First-principles data

sapphire (aluminium oxide), pair made of an yttrium-for-aluminum substitution and a nitrogen-for-oxygen substitution (YAl–NO), ground-state configuration in each charge state | DD-r2SCAN (remark: the supercell may bias an open shell's anisotropy; not checked against measurements) | biaxial strain coefficient of the formation energy, (001) plane, tensile strain positive, charge state q = 0: -518 meV/% | strain derivative of the defect formation energy for uniaxial stress along [100] (tensile strain positive), charge state 0, minimum over defect orientations: -191 meV/% | strain sensitivity of the defect formation energy under [100] uniaxial tensile stress, signed maximum over orientations (q = 0): -176 meV/%
baddeleyite-type hafnium dioxide, pair made of lithium at an interstitial site and an indium-for-hafnium substitution (Liᵢ–In_Hf), ground-state configuration in each charge state | HSEsol (remark: the supercell may bias an open shell's anisotropy; not checked against measurements) | rate of change of the formation energy with equibiaxial tensile strain in (001), charge +1, Fermi level at the top of the valence band: -97 meV/% | ∂E_form/∂ε for [100] uniaxial loading with free lateral relaxation, tensile strain positive, charge +1, Fermi energy at the VBM: -54 meV/%
monoclinic zirconium oxide, pair made of a tantalum-for-zirconium substitution and a calcium-for-zirconium substitution (TaZr–CaZr), ground-state configuration in each charge state | hybrid DFT (HSE06) (remark: the supercell may bias an open shell's anisotropy; not checked against measurements) | rate of change of the formation energy with equibiaxial tensile strain in (001), charge -2, Fermi level at the top of the valence band: -180 meV/% | ∂E_form/∂ε for [100] uniaxial loading with free lateral relaxation, tensile strain positive, charge -2, Fermi energy at the VBM: -105 meV/%